Computed values

[HSE06@PBE] Ge8SSe7 (Cm): calculated smallest valence-to-conduction band gap at the same k-point = 1.461 eV
[GW (G0W0 from PBE)] rock-salt lead(II) selenide, +1.6% [110] uniaxial strain: calculated smallest valence-to-conduction band gap at the same k-point = 0.456 eV; vs measured: unstrained PbSe (rocksalt, Fm-3m): smallest direct gap 0.29 eV (300 K)